compound	case	method	remark	result
Br₂ + InCl₂(PH₂)(H₂O) reaction yielding PH₂Br + InBrCl₂(H₂O) in water	undissociated solutes at 1 mol L⁻¹ in pure water, no explicit solvent molecules	DLPNO-CCSD(T)/CBS//B3LYP-D4 plus ωB97M-V/SMD solvation	checked against only a few measurements	ΔrG(25 °C) -177.7 kJ mol⁻¹
aqueous reaction H3PO4 + Sc(OH)2(OSc(OH)2(H2O))(H2O) → Sc(OH)2(OP(O)(OH)2)(H2O) + Sc(OH)3(H2O)	undissociated solutes at 1 mol L⁻¹ in pure water, no explicit solvent molecules	LC-ωPBE-D3(BJ)/SMD//B3LYP-D4	checked against only a few measurements	ΔrG(25 °C) -23.9 kJ mol⁻¹
CH₃C(O)OOH + Si(OH)(PH₂)(SiH₃)₂ reaction yielding CH₃COOH + Si(OH)(PH₂)(SiH₃)(OSiH₃) in water	undissociated solutes at 1 mol L⁻¹ in pure water, no explicit solvent molecules	PBE0-D3(BJ)/SMD//B3LYP-D4	checked against only a few measurements	ΔrG(25 °C) -498.8 kJ mol⁻¹
the aqueous reaction H2O + SiH(OH)2(SiH3) → Si(OH)3(SiH3) + H2	undissociated molecules at 1 mol/L in pure water, no explicit solvent	r2SCAN-D4/SMD//B3LYP-D4	checked against only a few measurements	ΔrG(25 °C) -98.3 kJ mol⁻¹
HF + Ge(OH)₂(SiH₃)₂ reaction yielding GeF(OH)₂(SiH₃) + SiH₄ in water	undissociated solutes at 1 mol L⁻¹ in pure water, no explicit solvent molecules	r2SCAN-D4/SMD//B3LYP-D4	checked against only a few measurements; the continuum hydrates HF too weakly	ΔrG(25 °C) -72.8 kJ mol⁻¹
HF + Zr(OH)₃(NH₂) reaction yielding NH₃ + ZrF(OH)₃ in water	undissociated solutes at 1 mol L⁻¹ in pure water, no explicit solvent molecules	r2SCAN-D4/SMD//B3LYP-D4	checked against only a few measurements; the continuum hydrates HF too weakly	ΔrG(25 °C) -119.2 kJ mol⁻¹
Si(CH₃)₃(NHSiH₃) + HF reaction yielding SiF(CH₃)₃ + SiH₃(NH₂) in water	undissociated solutes at 1 mol L⁻¹ in pure water, no explicit solvent molecules	DLPNO-CCSD(T)/CBS//B3LYP-D4 plus ωB97M-V/SMD solvation	checked against only a few measurements; the continuum hydrates HF too weakly	ΔrG(25 °C) -80.8 kJ mol⁻¹
CH₃C(O)OOH + SiH(OH)(GeH₃)₂ reaction yielding CH₃COOH + SiH(OH)(GeH₃)(OGeH₃) in water	undissociated solutes at 1 mol L⁻¹ in pure water, no explicit solvent molecules	ωB97M-V/C-PCM//B3LYP-D4	checked against only a few measurements	ΔrG(25 °C) -453.6 kJ mol⁻¹
H₂O + SiH₂(OH)(SiH₂PH₂) reaction yielding SiH₂(OH)₂ + SiH₃(PH₂) in water	undissociated solutes at 1 mol L⁻¹ in pure water, no explicit solvent molecules	PBE0-D3(BJ)/SMD//B3LYP-D4	checked against only a few measurements	ΔrG(25 °C) -93.3 kJ mol⁻¹
HF + Ge(OH)₃(NH₂) reaction yielding NH₃ + GeF(OH)₃ in water	undissociated solutes at 1 mol L⁻¹ in pure water, no explicit solvent molecules	ωB97M-V/SMD//B3LYP-D4	checked against only a few measurements; the continuum hydrates HF too weakly	ΔrG(25 °C) -44.2 kJ mol⁻¹; electronic energy change of the reaction -41.5 kJ mol⁻¹
H₂O₂ + Ge(OH)(GeH₃)₃ reaction yielding H₂O + Ge(OH)(GeH₃)₂(OGeH₃) in water	undissociated solutes at 1 mol L⁻¹ in pure water, no explicit solvent molecules	LC-ωPBE-D3(BJ)/SMD//B3LYP-D4	checked against only a few measurements	ΔrG(25 °C) -361.5 kJ mol⁻¹
SiF(NH₂)₂(NHSiH₃) + H₂O reaction yielding SiH₃(NH₂) + SiF(OH)(NH₂)₂ in water	undissociated solutes at 1 mol L⁻¹ in pure water, no explicit solvent molecules	ωB97M-V/SMD//B3LYP-D4	checked against only a few measurements	ΔrG(25 °C) -39.7 kJ mol⁻¹; electronic energy change of the reaction -24.5 kJ mol⁻¹
the aqueous reaction H2O2 + Ge(OH)3(OSiH3) → Ge(OH)3(OOH) + SiH3(OH)	undissociated molecules at 1 mol/L in pure water, no explicit solvent	r2SCAN-D4/SMD//B3LYP-D4	checked against only a few measurements	ΔrG(25 °C) 17.8 kJ mol⁻¹
H₂O₂ + SiH(OH)(GeH₃)(SiH₃) reaction yielding H₂O + Si(OH)₂(GeH₃)(SiH₃) in water	undissociated solutes at 1 mol L⁻¹ in pure water, no explicit solvent molecules	LC-ωPBE-D3(BJ)/SMD//B3LYP-D4	checked against only a few measurements	ΔrG(25 °C) -433.3 kJ mol⁻¹
solution-phase reaction H₃PO₄ + SiH(OSiH₃)₃ → Si(OSiH₃)₃(OP(O)(OH)₂) + H₂ (solvent: water)	undissociated solutes at 1 mol L⁻¹ in pure water, no explicit solvent molecules	LC-ωPBE-D3(BJ)/SMD//B3LYP-D4	checked against only a few measurements	ΔrG(25 °C) -79.1 kJ mol⁻¹
H₂O + Si(OH)₂(NHSiH₃)₂ reaction yielding SiH₃(NH₂) + Si(OH)₃(NHSiH₃) in water	undissociated solutes at 1 mol L⁻¹ in pure water, no explicit solvent molecules	ωB97M-V/SMD//B3LYP-D4	checked against only a few measurements	ΔrG(25 °C) -35.9 kJ mol⁻¹; electronic energy change of the reaction -22.2 kJ mol⁻¹
aqueous reaction HF + [Si(OH)3(OB(OH)3)]⁻ → [B(OH)4]⁻ + SiF(OH)3	undissociated solutes at 1 mol L⁻¹ in pure water, no explicit solvent molecules	ωB97M-V/C-PCM//B3LYP-D4	ωB97M-V favors borates' fluorination far too much, to judge by measurements; continuum solvation is poor at so high a charge	ΔrG(25 °C) -12.1 kJ mol⁻¹
reaction HCl + Zn(OH)(OIn(OH)₂(H₂O))(H₂O)₂ → In(OH)₃(H₂O) + ZnCl(OH)(H₂O)₂ in water	undissociated solutes at 1 mol L⁻¹ in pure water, no explicit solvent molecules	LC-ωPBE-D3(BJ)/SMD//B3LYP-D4	checked against only a few measurements	ΔrG(25 °C) -43.8 kJ mol⁻¹
HF + SiF₂(CH₂SiH₃)₂ reaction yielding SiH₃(CH₃) + SiF₃(CH₂SiH₃) in water	undissociated solutes at 1 mol L⁻¹ in pure water, no explicit solvent molecules	DLPNO-CCSD(T)/CBS//B3LYP-D4 plus ωB97M-V/SMD solvation	checked against only a few measurements; the continuum hydrates HF too weakly	ΔrG(25 °C) -122.4 kJ mol⁻¹
reaction Si(OH)₃(NHBH₂) + H₃PO₄ → BH₂(NH₂) + Si(OH)₃(OP(O)(OH)₂) in water	undissociated solutes at 1 mol L⁻¹ in pure water, no explicit solvent molecules	PBE0-D3(BJ)/SMD//B3LYP-D4	checked against only a few measurements	ΔrG(25 °C) -48.7 kJ mol⁻¹
aqueous reaction H3PO4 + [Si(O)(OH)2(OSiH3)]⁻ → [Si(O)(OH)2(OP(O)(OH)2)]⁻ + SiH3(OH)	undissociated solutes at 1 mol L⁻¹ in pure water, no explicit solvent molecules	r2SCAN-D4/SMD//B3LYP-D4	checked against only a few measurements	ΔrG(25 °C) -73.1 kJ mol⁻¹
aqueous reaction HF + [Si(OH)(BH3)(SiH3)2]⁻ → [SiF(OH)(BH3)(SiH3)]⁻ + SiH4	undissociated solutes at 1 mol L⁻¹ in pure water, no explicit solvent molecules	DLPNO-CCSD(T)/CBS//B3LYP-D4 plus ωB97M-V/SMD solvation	ωB97M-V favors borates' fluorination far too much, to judge by measurements; the continuum hydrates HF too weakly; continuum solvation is poor at so high a charge	ΔrG(25 °C) -140.8 kJ mol⁻¹
H₂O₂ + SiH(OH)(GeH₃)₂ reaction yielding H₂O + SiH(OH)(GeH₃)(OGeH₃) in water	undissociated solutes at 1 mol L⁻¹ in pure water, no explicit solvent molecules	LC-ωPBE-D3(BJ)/SMD//B3LYP-D4	checked against only a few measurements	ΔrG(25 °C) -449.2 kJ mol⁻¹
CH₃C(O)OOH + Ge(OH)(GeH₃)(SiH₃)₂ reaction yielding CH₃COOH + Ge(OH)(GeH₃)(SiH₃)(OSiH₃) in water	undissociated solutes at 1 mol L⁻¹ in pure water, no explicit solvent molecules	LC-ωPBE-D3(BJ)/SMD//B3LYP-D4	checked against only a few measurements	ΔrG(25 °C) -440.4 kJ mol⁻¹
aqueous reaction H3PO4 + In(OH)2(OGa(OH)2(H2O))(H2O) → P(O)(OH)2(OIn(OH)2(H2O)) + Ga(OH)3(H2O)	undissociated solutes at 1 mol L⁻¹ in pure water, no explicit solvent molecules	r2SCAN-D4/SMD//B3LYP-D4	checked against only a few measurements	ΔrG(25 °C) -6.0 kJ mol⁻¹
the aqueous reaction SiF(SiH3)3 + H3PO4 → HF + Si(SiH3)3(OP(O)(OH)2)	undissociated molecules at 1 mol/L in pure water, no explicit solvent	DLPNO-CCSD(T)/CBS//B3LYP-D4 plus ωB97M-V/SMD solvation	checked against only a few measurements; the continuum hydrates HF too weakly	ΔrG(25 °C) 29.4 kJ mol⁻¹
H₂O₂ + SiH(SiH₃)₃ reaction yielding H₂O + Si(OH)(SiH₃)₃ in water	undissociated solutes at 1 mol L⁻¹ in pure water, no explicit solvent molecules	ωB97M-V/C-PCM//B3LYP-D4	checked against only a few measurements	ΔrG(25 °C) -389.2 kJ mol⁻¹
HF + SiH₂(OH)(SiH₃) reaction yielding SiH₂F(OH) + SiH₄ in water	undissociated solutes at 1 mol L⁻¹ in pure water, no explicit solvent molecules	PBE0-D3(BJ)/SMD//B3LYP-D4	checked against only a few measurements; the continuum hydrates HF too weakly	ΔrG(25 °C) -130.8 kJ mol⁻¹
the aqueous reaction H3PO4 + Si(OH)3(OHf(OH)3) → Si(OH)3(OP(O)(OH)2) + Hf(OH)4	undissociated molecules at 1 mol/L in pure water, no explicit solvent	r2SCAN-D4/SMD//B3LYP-D4	checked against only a few measurements	ΔrG(25 °C) 21.6 kJ mol⁻¹
aqueous reaction Si(OH)2(OSiH3)(C(CH3)3) + H2O → Si(OH)3(C(CH3)3) + SiH3(OH)	undissociated solutes at 1 mol L⁻¹ in pure water, no explicit solvent molecules	r2SCAN-D4/SMD//B3LYP-D4	checked against only a few measurements	ΔrG(25 °C) 5.0 kJ mol⁻¹
H₂O + InCl₂(NH₂)(H₂O) reaction yielding NH₃ + InCl₂(OH)(H₂O) in water	undissociated solutes at 1 mol L⁻¹ in pure water, no explicit solvent molecules	LC-ωPBE-D3(BJ)/SMD//B3LYP-D4	checked against only a few measurements	ΔrG(25 °C) 48.6 kJ mol⁻¹
reaction H₃PO₄ + Si(OH)₃(CH₂SiH₃) → SiH₃(CH₃) + Si(OH)₃(OP(O)(OH)₂) in water	undissociated solutes at 1 mol L⁻¹ in pure water, no explicit solvent molecules	r2SCAN-D4/SMD//B3LYP-D4	checked against only a few measurements	ΔrG(25 °C) -92.0 kJ mol⁻¹